First-principles data

At the DFT (LDA) level, a sheet of PdGeS3 [Cmc21] (3 layers) (remark: doubtful: the cell may not be fully relaxed) shows a VBM depth below vacuum of 5.62 eV.
According to BLYP, a (11-20)-oriented HgS$_2$Zr surface [R-3m] (5.4 Å thick film) has a VBM depth below vacuum of 4.19 eV.
According to optB86b-vdW, the (110) surface of ZnPo [F-43m] (11.1 Å film) has a VBM depth below vacuum of 4.84 eV.
According to DFT (PBEsol), the (101) surface of BaGd2PdO5 [P4/mbm] (8.7 Å film) has a VBM depth below vacuum of 4.08 eV.
According to DFT (r2SCAN), a (11-20)-oriented Al$_2$AsIn$_2$Sb$_3$ surface [P3m1] (4.4 Å thick film) has a VBM depth below vacuum of 5.48 eV.
At the hybrid DFT (HSE06) level, a (100)-oriented AlFe$_2$LaO$_6$ surface [Imm2] (8.4 Å thick film) shows a VBM depth below vacuum of 6.63 eV.
According to hybrid DFT (HSE06), a (11-20)-oriented F$_6$Li$_2$Zr surface [P-31m] (5.0 Å thick film) has a VBM depth below vacuum of 10.18 eV.
At the hybrid DFT (HSE06) level, a (100)-oriented C$_3$GeSi$_4$ surface [Pmn2$_1$] (8.0 Å thick film) shows a VBM depth below vacuum of 5.20 eV.